Simulation summary

Bi_6 on single-layer MoTe<sub>2</sub>, most stable isomer lying flat on the surface by r2SCAN+rVV10 (remark: the flat form isn't level) -> shortest Bi-Bi distance within the cluster 2.86 Å, shortest distance to a surface Te atom 3.61 Å, net Bader charge on the cluster 0.14 e, net Hirshfeld spin moment on the cluster 0.3 μB, adhesion energy against the free cluster frozen in this shape (positive if bound) 1.25 eV
Bi_4/4H-SiC(0001) with each topmost Si atom capped by one H, lowest-energy 3D or upright configuration by r2SCAN+rVV10 -> shortest Bi-Bi distance within the cluster 2.97 Å, shortest distance to a surface H atom 3.38 Å, net Bader charge on the cluster 0.06 e, net Hirshfeld spin moment on the cluster 0.0 μB, adhesion energy against the free cluster frozen in this shape (positive if bound) 0.46 eV
4-atom Bi nanocluster on adsorbate-free beta-Si<sub>3</sub>N<sub>4</sub>(0001), most stable isomer lying flat on the surface by r2SCAN+rVV10 (remark: the surface is metastable, as it has a lower form) -> shortest Bi-Bi distance within the cluster 3.18 Å, shortest distance to a surface N atom 2.17 Å, net Bader charge on the cluster 1.81 e, net Hirshfeld spin moment on the cluster 0.0 μB, adhesion energy against the free cluster frozen in this shape (positive if bound) 10.08 eV
a 2-atom Bi cluster on a free monolayer of MoS2, with one top S in 16 missing, lowest heaped or upright form by r2SCAN+rVV10 -> shortest Bi-Bi distance within the cluster 2.85 Å, shortest distance to a surface Mo atom 2.77 Å, net Bader charge on the cluster 0.33 e, net Hirshfeld spin moment on the cluster 1.7 μB, adhesion energy against the free cluster frozen in this shape (positive if bound) 1.73 eV